First-principles data

Calculations on NaNbO2(OH)2 in Pc, monoclinic with G0W0@r2SCAN (with r2SCAN's spin-orbit coupling added) yield a calculated smallest direct gap from G0W0 with spin-orbit coupling of 5.87 eV and a lowest direct bandgap relative to the fundamental bandgap (one-shot GW with spin-orbit interaction) of 0.02 eV.